First-principles data

[GGA-PBEsol] PtAuNiGa in P4/mmm, 2 + 2 superlattice (remark: doubtful): near-Fermi-level density of states (DOS, window half-width ≈ 0.4 eV) = 0.727 states/eV per atom
[TPSS] Zr₂WSiGe in Pmc2₁, #26, superlattice with 2/2 periodicity: near-Fermi-level density of states (DOS, window half-width ≈ 0.4 eV) = 0.356 states/eV per atom
[v2-sregTM] FeRuPt in I4mm, #107 (remark: not the ground state): near-Fermi-level density of states (DOS, window half-width ≈ 0.4 eV) = 1.010 states/eV per atom, spin polarisation of the electronic states near the Fermi level = 1.59 %, max. atomic spin moment ms = 2.172 Bohr magnetons
[LDA] NaLiTiCrSe₄ in P2, #3, superlattice with 2/2 periodicity (remark: doubtful): near-Fermi-level density of states (DOS, window half-width ≈ 0.4 eV) = 0.527 states/eV per atom
[LDA] Ta₂NbMo₃ in R3̄m, #166: near-Fermi-level density of states (DOS, window half-width ≈ 0.4 eV) = 0.831 states/eV per atom
[WC] MgTaAu2 in P4/mmm: near-Fermi-level density of states (DOS, window half-width ≈ 0.4 eV) = 0.550 states/eV per atom
[HSE] Li₄Ag in I4/m, #87: near-Fermi-level density of states (DOS, window half-width ≈ 0.4 eV) = 0.324 states/eV per atom
[LDA] Au₈CuAgIn₂ in Pmmm, #47, superlattice with 1/1 periodicity: near-Fermi-level density of states (DOS, window half-width ≈ 0.4 eV) = 0.306 states/eV per atom
[r2SCAN+SOC] Sc₃CuPt in P2/c, #13, superlattice with 2/2 periodicity: near-Fermi-level density of states (DOS, window half-width ≈ 0.4 eV) = 0.761 states/eV per atom
[rMS-RPBEl] LaScPd₂Ga₂ in P3̄m1, #164: near-Fermi-level density of states (DOS, window half-width ≈ 0.4 eV) = 0.692 states/eV per atom
[GGA-PBEsol] Ti₂CoSb in P2₁/m, #11: near-Fermi-level density of states (DOS, window half-width ≈ 0.4 eV) = 0.843 states/eV per atom
[GGA-PBEsol] IrFe₂Co₂Ni in P2₁, #4, superlattice with 2/2 periodicity: near-Fermi-level density of states (DOS, window half-width ≈ 0.4 eV) = 1.376 states/eV per atom, spin polarisation of the electronic states near the Fermi level = -9.01 %, max. atomic spin moment ms = 2.352 Bohr magnetons
[r²SCAN] Hf2CuPd in Pmm2, 3 + 3 superlattice: near-Fermi-level density of states (DOS, window half-width ≈ 0.4 eV) = 0.535 states/eV per atom
[HSE] Y₄GePTe₂ in Cmmm, #65: near-Fermi-level density of states (DOS, window half-width ≈ 0.4 eV) = 0.213 states/eV per atom
[r²SCAN] ordered Mo₀.₅W₀.₅Co₄Pt in P4̄m2, #115, superlattice with 1/1 periodicity (remark: doubtful): near-Fermi-level density of states (DOS, window half-width ≈ 0.4 eV) = 0.894 states/eV per atom, spin polarisation of the electronic states near the Fermi level = -46.42 %, max. atomic spin moment ms = 1.823 Bohr magnetons
[LDA] Pt₄CoNi in P4/nmm, #129: near-Fermi-level density of states (DOS, window half-width ≈ 0.4 eV) = 1.355 states/eV per atom, spin polarisation of the electronic states near the Fermi level = -26.87 %, max. atomic spin moment ms = 1.875 Bohr magnetons
[r²SCAN] YScTi₄Co₂ in P1̄, #2, superlattice with 2/2 periodicity: near-Fermi-level density of states (DOS, window half-width ≈ 0.4 eV) = 1.190 states/eV per atom
[r²SCAN] CsCl-type ruthenium monosilicide in Pm3̄m, #221: near-Fermi-level density of states (DOS, window half-width ≈ 0.4 eV) = 0.132 states/eV per atom
[r2SCAN+SOC] Ta₂Zn₃Pt₃ in Pmc2₁, #26, superlattice with 2/2 periodicity: near-Fermi-level density of states (DOS, window half-width ≈ 0.4 eV) = 0.500 states/eV per atom
[r2SCAN+rVV10] ordered SnSSe₀.₇₅Te₀.₂₅ in P3m1, #156: near-Fermi-level density of states (DOS, window half-width ≈ 0.4 eV) = 0.158 states/eV per atom
[LDA (VWN)] Sc4Co3Ga in P4/mmm: near-Fermi-level density of states (DOS, window half-width ≈ 0.4 eV) = 0.602 states/eV per atom, max. atomic spin moment ms = 0.000 Bohr magnetons
[r²SCAN] CuNiO₂ in P4̄m2, #115, superlattice with 2/2 periodicity: near-Fermi-level density of states (DOS, window half-width ≈ 0.4 eV) = 0.540 states/eV per atom, Hill shear modulus = 34.75 GPa, VRH Young's modulus = 98.22 GPa, Poisson's ratio νH in the Hill approximation = 0.413
[WC] ordered Hf₁.₅Zr₁.₅N in R3̄, #148, superlattice with 2/2 periodicity: near-Fermi-level density of states (DOS, window half-width ≈ 0.4 eV) = 0.734 states/eV per atom
[HSE03] Ni₂Al₃ in I4/mmm, #139: near-Fermi-level density of states (DOS, window half-width ≈ 0.4 eV) = 0.209 states/eV per atom